{"compound": "La₅Co₂", "space_group": "C2/c", "method": "r2SCAN", "stiffness matrix element C11 [GPa]": 58.7, "stiffness matrix element C12 [GPa]": 23.4, "stiffness matrix element C13 [GPa]": 26.5, "stiffness matrix element C22 [GPa]": 57.9, "stiffness matrix element C23 [GPa]": 24.2, "stiffness matrix element C33 [GPa]": 63.8}
{"compound": "CrMn₂Co", "space_group": "P4/mmm", "method": "r2SCAN", "stiffness matrix element C11 [GPa]": 224, "stiffness matrix element C12 [GPa]": 89.4, "stiffness matrix element C13 [GPa]": 61.1, "stiffness matrix element C33 [GPa]": 211, "stiffness matrix element C44 [GPa]": 115, "stiffness matrix element C66 [GPa]": 122}
{"compound": "Li5TaO5", "space_group": "C2/c", "method": "r2SCAN", "stiffness matrix element C46 [GPa]": 14.8}
{"compound": "EuBi2", "space_group": "Cmcm", "method": "r2SCAN+rVV10", "stiffness matrix element C11 [GPa]": 72.5, "stiffness matrix element C12 [GPa]": 22.2, "stiffness matrix element C13 [GPa]": 43.7, "stiffness matrix element C22 [GPa]": 64.2, "stiffness matrix element C23 [GPa]": 27.1, "stiffness matrix element C33 [GPa]": 78.7}